crystal & symmetry & system & theory & average outward displacement of the defect's nearest neighbors [Å] & maximum atomic displacement in the host lattice [Å] \\
\hline
tetragonal Al₄CuIrRu₂ & P4/mmm & neutral Ir vacancy defect (Vac_Ir), 32-atom host supercell & DFT (r2SCAN) & 0.014 & 0.073 \\
YPtAuIn & F-43m & neutral Y-on-Pt antisite, 32-atom cell & DFT (r2SCAN) & 0.203 & 0.260 \\
orthorhombic Mo₂Si₃Ti₃ & Amm2 & neutral Si vacancy defect (Vac_Si) (site 3 of 4), 32-atom host supercell & DFT (r2SCAN) & -0.008 & 0.282 \\
monoclinic Ge₉Si₂Sn₅ & Cm & neutral Ge vacancy defect (Vac_Ge) (site 7 of 9), 48-atom host supercell & DFT (r2SCAN) & -0.248 & 0.491 \\
orthorhombic B₂CaRh₂ & Fddd & neutral Ca on the Rh site (Ca_Rh), 30-atom host supercell & DFT (r2SCAN) & 0.301 & 0.688 \\
tetragonal CrIr₉Nb₂ & P4/mmm & neutral Nb vacancy defect (Vac_Nb), 48-atom host supercell & DFT (r2SCAN) & -0.019 & 0.084 \\
monoclinic InScSe₃Zn & P2₁/m & neutral Zn vacancy defect (Vac_Zn), 24-atom host supercell & DFT (r2SCAN) & 0.054 & 0.704 \\
In4GaPSb4 & Cm & neutral In vacancy (site 1 of 4), 30-atom cell & DFT (r2SCAN) & -0.233 & 0.455 \\
Ca2CoWO6 & P21/c & neutral Co vacancy, 40-atom cell & DFT (r2SCAN) & 0.112 & 0.244 \\
LaCu2Bi2S2O4 & I4/mmm & neutral S vacancy, 33-atom cell & r²SCAN+D3(BJ) & 0.335 & 0.349 \\
Li2MgCoF6 & R3 & neutral Li vacancy (3-fold site), 40-atom cell & DFT (r2SCAN) & 0.167 & 0.168 \\
tetragonal Al₃MgSr & I4̄m2 & neutral Mg on the Al site (Mg_Al) (4-fold site), 45-atom host supercell & DFT (r2SCAN) & 0.075 & 0.075 \\
orthorhombic AgY₅Zn₂ & Fmmm & neutral Zn on the Ag site (Zn_Ag), 32-atom host supercell & DFT (r2SCAN) & -0.031 & 0.056 \\
monoclinic Al₂GaIn₃P₆ & Pm & neutral P vacancy defect (Vac_P) (site 2 of 6), 24-atom host supercell & DFT (r2SCAN) & -0.184 & 0.520 \\
triclinic BiN₉ & P1̄ & neutral Bi vacancy defect (Vac_Bi), 40-atom host supercell & r²SCAN+D3(BJ) & 0.139 & 0.857 \\
tetragonal Ag₃Co₃CuIr & P4̄m2 & neutral Cu on the Ir site (Cu_Ir), 32-atom host supercell & DFT-PBEsol & -0.001 & 0.097 \\
trigonal Au₂Ba₃P₄Zn₂ & P3̄m1 & neutral Ba vacancy defect (Vac_Ba) (next to 6 Au and 6 P), 33-atom host supercell & DFT (r2SCAN) & 0.001 & 0.059 \\
hexagonal NaPRb₂ & P6₃/mmc & neutral P vacancy defect (Vac_P), 32-atom host supercell & DFT (r2SCAN) & 0.251 & 0.251 \\
CuGa4Al & I4/mcm & neutral Al vacancy, 24-atom cell & DFT (r2SCAN) & -0.101 & 0.141 \\
orthorhombic AgGe₄Ir₃Sr₂ & C222 & neutral Ge vacancy defect (Vac_Ge) (site 1 of 3), 30-atom host supercell & DFT (r2SCAN) & 0.056 & 0.087 \\
tetragonal Pd₅Se₈ & I4̄m2 & neutral Pd vacancy defect (Vac_Pd) (6-fold site), 26-atom host supercell & DFT (r2SCAN) & -0.116 & 0.632 \\
tetragonal MgPd₅Zn₂ & I4/mmm & neutral Pd vacancy defect (Vac_Pd) (13-fold site), 32-atom host supercell & DFT (r2SCAN) & -0.038 & 0.097 \\
rhombohedral Hf₂Se₃ & R3̄ & neutral Hf vacancy defect (Vac_Hf) (site 1 of 3), 30-atom host supercell & DFT (r2SCAN) & 0.009 & 0.090 \\
rhombohedral Mg₅Ni₃O₈ & R3̄m & neutral O vacancy defect (Vac_O) (next to 3 Mg and 3 Ni), 32-atom host supercell & DFT (r2SCAN) & -0.018 & 0.093 \\
tetragonal CoSiTi & P4/nmm & neutral Ti on the Si site (Ti_Si), 24-atom host supercell & DFT (r2SCAN) & 0.006 & 0.125 \\
tetragonal Co₃NiPt₄ & I4/mmm & neutral Co vacancy defect (Vac_Co) (next to 4 Ni and 8 Pt), 32-atom host supercell & DFT (r2SCAN) & -0.026 & 0.048 \\
tetragonal Ga₄PtRh & P4/mmm & neutral Rh vacancy defect (Vac_Rh), 48-atom host supercell & DFT (r2SCAN) & -0.131 & 0.132 \\
monoclinic ScSe₇Y₄ & Cm & neutral Y vacancy defect (Vac_Y) (site 1 of 4), 36-atom host supercell & DFT (r2SCAN) & -0.034 & 0.207 \\
UPdGa & P31m & neutral U vacancy, 27-atom cell & DFT-PBEsol & -0.027 & 0.137 \\
MgHfNi4 & F-43m & neutral Mg vacancy, 24-atom cell & DFT (r2SCAN) & -0.033 & 0.221 \\
cubic Al₂LaSc & Fm3̄m & neutral La on the Al site (La_Al), 64-atom host supercell & DFT (r2SCAN) & 0.093 & 0.247 \\
trigonal AlHf₃Mn₈ & P3m1 & neutral Al on the Mn site (Al_Mn) (next to 6 Mn), 36-atom host supercell & DFT-PBEsol & 0.059 & 0.060 \\